Calculated properties

Within r2SCAN+U, monoclinic LaMoO$_{4}$ (space group P2$_{1}$/c) is found to have a largest atomic moment of 0.47 μB, a magnetisation of 0.00 T and a lead of parallel spins over the best other order of -7 meV per magnetic atom. hexagonal V$_{4}$Mo$_{2}$N$_{7}$ (space group P6$_{3}$mc) was studied in r²SCAN, where its largest atomic moment equals 1.10 μB, its magnetisation equals 0.00 T, its size of the spin polarisation at Fermi level equals 0.00 % and its lead of parallel spins over the best other order equals -116 meV per magnetic atom. triclinic Tl$_{4}$Ca$_{8}$FeTiTa$_{10}$O$_{39}$ (space group P1) was studied in r²SCAN (remark: the magnetic order is undecided), where its largest atomic moment equals 2.93 μB, its magnetisation equals 0.05 T and its lead of parallel spins over the best other order equals 0.0 meV per magnetic atom. monoclinic FePd (space group P2/m) was studied in r²SCAN, where its largest atomic moment equals 3.28 μB, its magnetisation equals 1.45 T, its size of the spin polarisation at Fermi level equals 59 % and its lead of parallel spins over the best other order equals 49 meV per magnetic atom. In experiments on FePd (CuAuI type, P4/mmm), the ordered moment is 2.85 μB (for Fe). In experiments on FePd (P4/mmm), the saturation magnetisation is 1.382 T. Within r²SCAN, hexagonal Mn$_{3}$Fe$_{3}$As$_{2}$S (space group P$\bar{6}$2m) is found to have a largest atomic moment of 3.74 μB, a magnetisation of 0.00 T, a size of the spin polarisation at Fermi level of 0.00 % and a lead of parallel spins over the best other order of -30.2 meV per magnetic atom. Ni10Mn3O16 (space group C2/m) was studied in r2SCAN+U, where its largest atomic moment equals 2.71 μB, its magnetisation equals 0.12 T and its lead of parallel spins over the best other order equals -76 meV per magnetic atom. spinel CoCr2O4 (space group Fd-3m) was studied in HSE, where its largest atomic moment equals 2.50 μB, its magnetisation equals 0.48 T and its lead of parallel spins over the best other order equals -49 meV per magnetic atom. In experiments on it, the saturation moment per atom is 0.0257 μB (spinel). Within r²SCAN, orthorhombic FeAl$_{2}$SiN$_{4}$ (space group Pmn2$_{1}$) is found to have a largest atomic moment of 3.17 μB, a magnetisation of 0.00 T and a lead of parallel spins over the best other order of -23 meV per magnetic atom. MnTi3O6 (space group R3) was studied in r²SCAN, where its largest atomic moment equals 3.97 μB, its magnetisation equals 0.33 T, its size of the spin polarisation at Fermi level equals 100 % and its lead of parallel spins over the best other order equals 48 meV per magnetic atom. Within r2SCAN+U, orthorhombic V$_{2}$SiO$_{4}$ (space group Pnma) (remark: the magnetic order is undecided) is found to have a largest atomic moment of 2.27 μB, a magnetisation of 0.00 T and a lead of parallel spins over the best other order of -67 meV per magnetic atom. triclinic Sc$_{3}$Zr$_{7}$C$_{9}$ (space group P1) was studied in r²SCAN, where its largest atomic moment equals 0.04 μB, its magnetisation equals 0.04 T and its size of the spin polarisation at Fermi level equals 7 %. LiCo2Ni2 (space group P-3m1) was studied in r²SCAN (remark: the magnetic order is undecided), where its largest atomic moment equals 1.90 μB, its magnetisation equals 0.99 T, its size of the spin polarisation at Fermi level equals 66 % and its lead of parallel spins over the best other order equals 3 meV per magnetic atom.